Computed values

formula, space group, case, method, remark, dipole moment per step-edge period μ_step (positive for a work function decrease) [D]
Ni, Fm-3m, "open step along [11-2] on the (111) surface, unreconstructed, one layer high, from the vicinal (465) surface with terraces 12.2 Å wide", RPBE on rescaled PBEsol geometries, such dipoles came out smaller than the few measured ones, 0.293
Rh, Fm-3m, "step along [1-12] on the (110) surface, unreconstructed, one layer high, from the vicinal (7 5 -1) surface with terraces 6.5 Å wide", r2SCAN+rVV10 on rescaled PBEsol geometries, "run without spin, though a magnetic state lies lower; rough, as it depends on the slab's thickness; such dipoles came out smaller than the few measured ones", -0.030
Pt, Fm-3m, "step along [011] on the (100) surface, unreconstructed, one layer high, from the vicinal (5 -1 1) surface with terraces 6.9 Å wide", DFT (PBEsol), such dipoles came out smaller than the few measured ones, 0.051
NiSi2, -, "open step along [11-2] on the (111) surface, fluorite structure, unreconstructed, terrace ending in a whole Si-Ni-Si layer, one layer high, from the vicinal (597) surface with terraces 13.3 Å wide, lowest-energy edge termination in PBEsol at midway chemical potentials, whose least coordinated atom is Si with 5 neighbours, stoichiometric", LDA on rescaled PBEsol geometries, such dipoles came out smaller than the few measured ones, -0.514